First-principles data

With DFT (PBE), we obtain for a Zn atom occupying a Li lattice site (site 1 of 2) in ordered LiTa<sub>0.5</sub>Nb<sub>0.5</sub>O<sub>3</sub> (R3) (1 in 8) a lattice constant a of 5.206 Å, a unit-cell parameter c of 13.97 Å, an average distance from the impurity site to the 6 nearest atoms of 2.197 Å and a ΔV/V (per-atom volumes) of 0.809 %. Calculations on a neutral C-on-Si antisite (next to 2 C) in Si5C (Imm2) (30-atom cell) with DFT-LDA yield a mean density of states in a window of roughly ±0.4 eV centred on E<sub>F</sub> of 0.099 states/eV per atom. Calculations on ZrS (Pmmn) (under +1% of biaxial strain in the (100) plane) with GFN1-xTB (tight binding) (remark: doubtful: it relaxed to a cell whose proportions differ from the given one's by over 8%) yield a mean density of states in a window of roughly ±0.4 eV centred on E<sub>F</sub> of 3.042 states/eV per atom. With DFT (PBE), we obtain for ordered Cs<sub>0.5</sub>Rb<sub>0.5</sub>I (R-3m) a V/N of 56.3 Å³ per atom. With DFT (PBE), we obtain for ordered In<sub>0.5</sub>Ga<sub>0.5</sub>ScO<sub>3</sub> (Cm) a CBM effective mass of 0.39 m0. With PET-OMAD-S (machine-learned potential), we obtain for Hf2CN (P4/mmm) a V/N of 11.8 Å³ per atom. With DFT (PBE), we obtain for the (010) face of WVO<sub>4</sub> (Cmmm) (10.1 Å film) (remark: doubtful: it includes the strain energy of another functional's geometry) a surface energy γ of 0.86 J/m2. With DFT (PBEsol), we obtain for Sn2SiGe3 (P3m1) a frequency of the lowest Γ-point optical mode (negative values denote imaginary frequencies) of 40.30 cm⁻¹. With PBE+D3(BJ), we obtain for Sb substituting for Te in WVS2Te2 (P-6m2) (25% Sb) a lattice constant a of 3.233 Å, a unit-cell parameter c of 13.24 Å, an average distance from the impurity site to the 3 nearest atoms of 2.825 Å and a ΔV/V (per-atom volumes) of -0.821 %. With RPBE+D3, we obtain for the (100) face of GaSb (gallium antimonide) (I-4m2) (13.9 Å film) a mean density of states in a window of roughly ±0.2 eV centred on E<sub>F</sub> of 0.437 states/eV per atom. With PET-MAD-S 1.6+D3(BJ) (machine-learned potential), we obtain for Bi4S3Te3 (C2/m) a V/N of 30.3 Å³ per atom. Calculations on In4AlAs5 (R3m) with PET-MAD-S 1.6 (machine-learned potential) yield a bulk modulus of 58 GPa. With AM05, we obtain for the (110) face of TaMo<sub>4</sub> (I4/m) (14.9 Å film) (remark: doubtful: it includes the strain energy of another functional's geometry) a surface energy γ of 3.50 J/m2. With DFT-LDA, we obtain for a neutral Ir-on-Ni antisite (site 3 of 3) in Ti4IrNi3Si4 (Pm) (24-atom cell) a mean density of states in a window of roughly ±0.4 eV centred on E<sub>F</sub> of 0.636 states/eV per atom. Calculations on the (001) face of PtPd<sub>2</sub> (I4/mmm) (11.9 Å film) with DFT (PBE) yield a mean density of states in a window of roughly ±0.2 eV centred on E<sub>F</sub> of 2.048 states/eV per atom. Calculations on the (001) surface of FeB-type HfSi (Pnma) (5.2 Å film) with PBE+SOC yield a work function of 4.16 eV.